- RuO4* on NH-precovered Ru(10-15), 8.9 NH nm⁻², simulation cell of 1.35 nm² in the surface plane: rev-vdW-DF2 (remark: this method missed its lab check on clean surfaces; the layer rearranges into a higher form than its reference, and a lower one may exist; it may split as it lands) adsorption energy difference from the bare surface (positive if weaker) 2.11 eV
- SiH2Cl2 adsorbed on Si-terminated NbSi2(10-12) precovered with 9.1 Cl per nm², 1.53 nm² cell: optB88-vdW//rev-vdW-DF2 (remark: the same calculation in rev-vdW-DF2 missed its lab check on clean surfaces; the surface itself rearranges; the layer rearranges into a lower form than its reference; an adsorbed state may be short-lived; it may split as it lands; the layer has a lower arrangement that the search missed; the search may have missed a lower arrangement of the layer; may include a further rebuilding of the surface; it binds differently on the clean surface) adsorption energy difference from the bare surface (positive if weaker) 0.31 eV
- Rh(CH2CHCH2)3(ads) on I-precovered Rh(111) with an I areal density of 3.8 × 10^14 cm⁻², simulation cell of 1.57 nm² in the surface plane: rev-vdW-DF2 (remark: this method missed its lab check on clean surfaces; it may split as it lands; it binds differently on the clean surface) adsorption energy difference from the bare surface (positive if weaker) 0.71 eV
- Ni(CH2CHCH2)Cp adsorbed on Ni/Si-terminated NiSi(111) precovered with 2.6 Si per nm², simulation cell of 1.16 nm² in the surface plane: rev-vdW-DF2 (remark: this method missed its lab check on clean surfaces; it binds differently on the clean surface) adsorption energy difference from the bare surface (positive if weaker) 0.06 eV
- SiH3N(CH3)2 adsorbed on Si-terminated PtSi(011) (axes b < a < c) precovered with 6.3 Cl per nm², 1.58 nm² cell: rev-vdW-DF2 (remark: this method missed its lab check on clean surfaces; it binds differently on the clean surface) adsorption energy difference from the bare surface (positive if weaker) 1.03 eV
- Ir(C2H4)2Cp adsorbed on Ir(211) precovered with 7.7 O per nm², simulation cell of 1.82 nm² in the surface plane: r²SCAN+rVV10//rev-vdW-DF2 (remark: the same calculation in rev-vdW-DF2 missed its lab check on clean surfaces; it binds differently on the clean surface) adsorption energy difference from the bare surface (positive if weaker) 3.30 eV
- HCl(ads) on θ-CuAl2(001) (Al-term., 19.2 H/nm² preadsorbed), simulation cell of 1.46 nm² in the surface plane: rev-vdW-DF2 (remark: this method missed its lab check on clean surfaces; an adsorbed state may be short-lived) adsorption energy difference from the bare surface (positive if weaker) 0.07 eV
- AlH3(N(CH3)3) adsorption complex on Al/Co-terminated CoAl(110) with 3.3 PF3/nm² pre-adsorbed, simulation cell of 0.91 nm² in the surface plane: r²SCAN+rVV10//rev-vdW-DF2 (remark: the same calculation in rev-vdW-DF2 missed its lab check on clean surfaces; it may split as it lands; the slab's lower magnetic state isn't used) adsorption energy difference from the bare surface (positive if weaker) 0.01 eV
- Al(CH3)2Cl adsorbate on Al-terminated Al3Ta(110) bearing 7.2 Br atoms nm⁻², simulation cell of 1.4 nm² in the surface plane: RPBE//rev-vdW-DF2 (remark: the same calculation in rev-vdW-DF2 missed its lab check on clean surfaces; the surface itself rearranges; the layer rearranges into a lower form than its reference; may include a further rebuilding of the surface; it binds differently on the clean surface) adsorption energy difference from the bare surface (positive if weaker) 0.99 eV
- MoO2Br2 adsorbed on the Si-terminated Mo3Si(110) surface precovered with 17.7 Si atoms/nm², simulation cell of 1.35 nm² in the surface plane: rev-vdW-DF2 (remark: this method missed its lab check on clean surfaces; the surface itself rearranges; an adsorbed state may be short-lived; it may split as it lands; the search may have missed a lower arrangement of the layer) adsorption energy difference from the bare surface (positive if weaker) 1.09 eV
- WO2Cl2 on the Si-terminated tetragonal WSi2(112) surface at an initial O coverage of 12.9 atoms/nm², simulation cell of 1.24 nm² in the surface plane: r²SCAN+rVV10//rev-vdW-DF2 (remark: the same calculation in rev-vdW-DF2 missed its lab check on clean surfaces; the surface itself rearranges; an adsorbed state may be short-lived; it may split as it lands; may include a further rebuilding of the surface; it binds differently on the clean surface) adsorption energy difference from the bare surface (positive if weaker) 2.03 eV
- Ru(acac)2(CO)2 adsorbed on Al-terminated RuAl(100) precovered with 22.3 Ru per nm², 1.61 nm² cell, acac: acetylacetonate: r²SCAN+rVV10//rev-vdW-DF2 (remark: the same calculation in rev-vdW-DF2 missed its lab check on clean surfaces; may include the slab's own magnetism; the program warned about an electronic state; the search may have missed a lower arrangement of the layer; it binds differently on the clean surface) adsorption energy difference from the bare surface (positive if weaker) -1.09 eV